Computed values

Compound	Symmetry	Method	Bulk elastic modulus [GPa]
BaRhIrSn2	P4/nmm	SevenNet-0 (machine-learned potential)	88